Mn at the Σ3 (111)[1-10] symmetric tilt grain boundary in bcc Mo, substituting for Mo 1.9 Å from the boundary plane, one solute atom per 0.69 nm² / r2SCAN meta-GGA (remark: this method missed its lab check) / segregation energy relative to a substitutional site in bulk Mo (negative = favorable segregation) -0.07 eV